| formula | case | method | shortest nonbonded H···Cl distance between adsorbate H and surface Cl [Å] | largest change in H–H bond distance upon adsorption [Å] |
|---|---|---|---|---|
| H2 adsorbed on silicon (100)-(2×1) terminated with one Cl per dimer atom | coverage 0.85 × 10¹⁴ cm⁻², molecular state | r2SCAN+rVV10 | 3.30 | 0.002 |